1. SrSn2Ge2 (P-3m1, no. 164): r2SCAN meta-GGA electrons per atom (filled shells, Sn 5s) 1.5, band centre from the Fermi level (filled shells, Sn 5s) -7.28 eV, electrons per atom (filled shells, Sn 5p) 2.4, band centre from the Fermi level (filled shells, Sn 5p) -3.80 eV, electrons per atom (filled shells, Ge 4s) 1.6, band centre from the Fermi level (filled shells, Ge 4s) -8.54 eV